Simulation summary

[HISS] ordered TaMoS2.5Se1.5 (space group #156), Ta-site Sc (Sc_Ta) (next to 3 S and 3 Se), on 1 of 6 sublattice sites: DOS within ~0.4 eV of E_F = 0.251 states/eV per atom
[DFT (PBEsol)] Ga2InAsSb2 (space group #156): DOS within ~0.4 eV of E_F = 0.087 states/eV per atom
[SOGGA] Sn5RhLa (space group #123), neutral Sn vacancy (V_Sn) (12-fold site), 28 atoms/cell: DOS within ~0.4 eV of E_F = 0.491 states/eV per atom
[HSE06 hybrid DFT] Ni12Zr2Si7 (space group #147), Si-site Ga (Ga_Si) (6-fold site), on 1 of 14 sublattice sites (remark: doubtful: the average over energy may be far from the value at the Fermi level itself, and can even change the other way): DOS within ~0.4 eV of E_F = 0.319 states/eV per atom
[HSE06 hybrid DFT] ordered NbW2.5Mo2.5 (space group #12), neutral Nb vacancy (V_Nb), 36 atoms/cell: DOS within ~0.4 eV of E_F = 0.425 states/eV per atom
[r²SCAN+SOC] ZrLaN2 (space group #166), neutral N vacancy (V_N), 28 atoms/cell: DOS within ~0.4 eV of E_F = 0.307 states/eV per atom
[HISS] Bi2Rh3Se2 (space group #12) (remark: doubtful: this method may have relaxed the cell to another structure than the given one): DOS within ~0.4 eV of E_F = 0.232 states/eV per atom
[MS1] Al3Au2IrZrHf2 (space group #38): DOS within ~0.4 eV of E_F = 0.520 states/eV per atom
[vdW-DF-cx] TaHf4Se10 (space group #2), Hf-site Nb (Nb_Hf) (site 1 of 2), on 1 of 8 sublattice sites: DOS within ~0.4 eV of E_F = 0.337 states/eV per atom
[HSE06 hybrid DFT] SnPd3 (space group #139), neutral H interstitial defect (H_i), 32 atoms/cell: DOS within ~0.4 eV of E_F = 0.277 states/eV per atom
[DFT (PBEsol)] Mo4W3HfN8 (space group #6), N-site C (C_N) (site 5 of 8), 6.25% C doping: DOS within ~0.4 eV of E_F = 0.386 states/eV per atom
[MS-PBEl] W4Ta3N7 (space group #187), N-site C (C_N) (site 4 of 4), 14.3% C doping: DOS within ~0.4 eV of E_F = 0.320 states/eV per atom